Calculated properties

Q: What does r²SCAN ΔSCF on r²SCAN+rVV10 geometries give for a surface Ti atom (bonded to 5 N, and to O of the adsorbate; 0.1 Å above the adsorbate-free surface's top heavy atom) beside intact adsorbed benzaldehyde on TiN(100) (clean surface) (coverage 0.86 per nm²) (remark: its lab check passed, but had no case like this)?
A: The XPS chemical shift of Ti 2p3/2 from the substrate component is 0.73 eV, the initial-state Ti 2p3/2 chemical shift referenced to the substrate signal is 0.78 eV and the Ti 2p3/2 core-level shift from the substrate line (final-state part only) is -0.05 eV.